First-principles data

Calculations on ordered Sn<sub>0.5</sub>Ge<sub>0.5</sub>O in #99 (-1.5% isotropic strain within the (001) plane) with LDA yield a softest optical mode frequency at q = 0 (negative if unstable) of 114.2 cm⁻¹.
Calculations on MoZn4 in Im-3m with r2SCAN yield a softest optical mode frequency at q = 0 (negative if unstable) of -35.71 cm⁻¹.
With r2SCAN, we obtain for RbScTe<sub>2</sub> in #166 (uniaxially strained by -0.5% along [1-100]) a softest optical mode frequency at q = 0 (negative if unstable) of 67.60 cm⁻¹, a one-third of the trace of the high-frequency dielectric tensor of 6.899 and a zero-frequency electronic refractive index (directional average) of 2.627.
With PET-OMat-S (machine-learned potential), we obtain for Hf2NbBi in P4/mmm a softest optical mode frequency at q = 0 (negative if unstable) of 90.10 cm⁻¹.
Calculations on InGa6AlN8 in P-42m with PBEsol yield a softest optical mode frequency at q = 0 (negative if unstable) of 124.4 cm⁻¹, a mean κ<sub>lat</sub> (T = 300 K) of 68.75 W m-1 K-1, a κ<sub>L</sub> perpendicular to c at 300 K of 72.35 W m-1 K-1, a lattice thermal conductivity κ<sub>L</sub> along c at 300 K of 61.55 W m-1 K-1 and an average κ<sub>L</sub> at 300 K (isotopically pure) of 72.39 W m-1 K-1.
With PBEsol, we obtain for Rb<sub>2</sub>SCl<sub>4</sub>IBr in #107 a softest optical mode frequency at q = 0 (negative if unstable) of 19.10 cm⁻¹, a one-third of the trace of the high-frequency dielectric tensor of 4.729 and a zero-frequency electronic refractive index (directional average) of 2.175.
Calculations on Th3P4-type Hf<sub>3</sub>N<sub>4</sub> (uniaxially strained by -1.5% along [110]) with PBEsol yield a softest optical mode frequency at q = 0 (negative if unstable) of 101.4 cm⁻¹.
Calculations on LaPtPb<sub>3</sub> in #107 with HSE06 yield a softest optical mode frequency at q = 0 (negative if unstable) of 34.22 cm⁻¹.
Calculations on RbLaO<sub>2</sub> in #160 with PBEsol yield a softest optical mode frequency at q = 0 (negative if unstable) of 52.78 cm⁻¹, a one-third of the trace of the high-frequency dielectric tensor of 3.863, a mean κ<sub>lat</sub> (T = 300 K) of 4.248 W m-1 K-1, a κ<sub>L</sub> perpendicular to c at 300 K of 5.133 W m-1 K-1, a lattice thermal conductivity κ<sub>L</sub> along c at 300 K of 2.478 W m-1 K-1 and an average κ<sub>L</sub> at 300 K (isotopically pure) of 4.258 W m-1 K-1.
With SG4, we obtain for SrPdO<sub>3</sub> in #182 a softest optical mode frequency at q = 0 (negative if unstable) of 46.00 cm⁻¹, a one-third of the trace of the high-frequency dielectric tensor of 5.091 and a zero-frequency electronic refractive index (directional average) of 2.256.
Calculations on Zr<sub>6</sub>AuAg in #200 with MACE-MPA-0 (machine-learned potential) yield a softest optical mode frequency at q = 0 (negative if unstable) of 81.78 cm⁻¹.
Calculations on Y2Co2Cu in Immm (on the lattice of Y2Ir2Cu) with PET-OMat-S (machine-learned potential) yield a softest optical mode frequency at q = 0 (negative if unstable) of 92.05 cm⁻¹.
With vdW-DF, we obtain for CaNb2O6 in C2/m a softest optical mode frequency at q = 0 (negative if unstable) of 130.9 cm⁻¹.
With PET-OMat-S (machine-learned potential), we obtain for NbCuNi<sub>6</sub> in #65 (2 GPa) a softest optical mode frequency at q = 0 (negative if unstable) of 95.56 cm⁻¹.
Calculations on InGa<sub>2</sub>TeSe<sub>2</sub> in #156 (+2.4% isotropic strain within the (0001) plane) with rVV10 yield a softest optical mode frequency at q = 0 (negative if unstable) of 16.42 cm⁻¹.
With PBEsol, we obtain for CsScSe<sub>2</sub> in #166 a softest optical mode frequency at q = 0 (negative if unstable) of 61.98 cm⁻¹, a one-third of the trace of the high-frequency dielectric tensor of 6.963 and a zero-frequency electronic refractive index (directional average) of 2.639.
With r2SCAN, we obtain for V<sub>2</sub>Mn in #139 (-0.5% isotropic strain within the (110) plane) a softest optical mode frequency at q = 0 (negative if unstable) of 232.8 cm⁻¹.
With PBEsol, we obtain for PdCu<sub>4</sub>As in #216 a softest optical mode frequency at q = 0 (negative if unstable) of -59.42 cm⁻¹.
With r2SCAN, we obtain for Al3P2Sb in P-4m2 a softest optical mode frequency at q = 0 (negative if unstable) of 56.80 cm⁻¹, a mean κ<sub>lat</sub> (T = 300 K) of 26.54 W m-1 K-1, a κ<sub>L</sub> perpendicular to c at 300 K of 33.36 W m-1 K-1 and an average κ<sub>L</sub> at 300 K (isotopically pure) of 26.80 W m-1 K-1.
With rVV10, we obtain for ordered Zr<sub>0.5</sub>Ti<sub>0.5</sub>S<sub>3</sub> in #6 (+3.6% [010]/[001] shear strain) a softest optical mode frequency at q = 0 (negative if unstable) of 44.89 cm⁻¹.
With PET-OMat-S (machine-learned potential), we obtain for NaAgMgSiTe<sub>4</sub> in #82 a softest optical mode frequency at q = 0 (negative if unstable) of 23.21 cm⁻¹.
With PBEsol, we obtain for SrAu<sub>6</sub>F<sub>8</sub> in #148 a softest optical mode frequency at q = 0 (negative if unstable) of -122.3 cm⁻¹.
Calculations on BaYSb in P4/nmm with PET-OMat-S (machine-learned potential) yield a softest optical mode frequency at q = 0 (negative if unstable) of 53.21 cm⁻¹.
Calculations on Cd<sub>2</sub>HgMgTe<sub>4</sub> in #25 with MACE-MPA-0 (machine-learned potential) yield a softest optical mode frequency at q = 0 (negative if unstable) of 25.80 cm⁻¹.
With EAM (force field), we obtain for Zr<sub>4</sub>PdAu in #97 (in the unit cell of Zr<sub>4</sub>PdCu) a softest optical mode frequency at q = 0 (negative if unstable) of 61.49 cm⁻¹.
With PET-OMat-S (machine-learned potential), we obtain for Ta3Cr in P4/mmm (-1% biaxial strain in the (100) plane) a softest optical mode frequency at q = 0 (negative if unstable) of 91.29 cm⁻¹.
Calculations on Ba<sub>3</sub>O<sub>2</sub>Te in #164 with r2SCAN (remark: doubtful: two programs disagree under PBEsol) yield a softest optical mode frequency at q = 0 (negative if unstable) of 33.06 cm⁻¹.
With r2SCAN, we obtain for AlNb<sub>2</sub>C<sub>2</sub> in #71 (in the unit cell of ZrNb<sub>2</sub>C<sub>2</sub>) a softest optical mode frequency at q = 0 (negative if unstable) of 85.03 cm⁻¹.
Calculations on Ag8Al in I4/mmm (+1.5% biaxial strain in the (110) plane) with SevenNet-l3i5 (machine-learned potential) yield a softest optical mode frequency at q = 0 (negative if unstable) of 70.55 cm⁻¹.
Calculations on Ir<sub>2</sub>Cu<sub>2</sub>Ni in #166 with PBEsol yield a softest optical mode frequency at q = 0 (negative if unstable) of 70.26 cm⁻¹.
Calculations on MgIn<sub>2</sub> in #65 with PBEsol yield a softest optical mode frequency at q = 0 (negative if unstable) of 50.51 cm⁻¹, a λ<sub>e</sub>-ph of 0.592 and an electronic mean free path ℓ at 300 K of 10.45 nm.
Calculations on L12 CrNi3 in Pm-3m (-2% uniaxial strain along [001]) with r2SCAN yield a softest optical mode frequency at q = 0 (negative if unstable) of 211.7 cm⁻¹.